First-principles data

r²SCAN+rVV10 gives an O atom (bonded to C, and to Hf of the surface; accepting an H bond from O) of intact adsorbed 2,2,6,6-tetramethyl-3,5-heptanedione (enol) on surface-hydroxylated m-HfO2(-111) (2.3 OH_t and 2.3 OH_br per nm²) (coverage 0.57 per nm²) (remark: at best metastable, as a reacted form is lower) a r(O-C) of 1.27 Å, an adsorbate–surface O–Hf bond length of 2.31 Å, a H···acceptor distance of the hydrogen bond accepted from O of 1.73 Å and a Δz above the uppermost heavy atom of the adsorbate-free surface of 0.7 Å.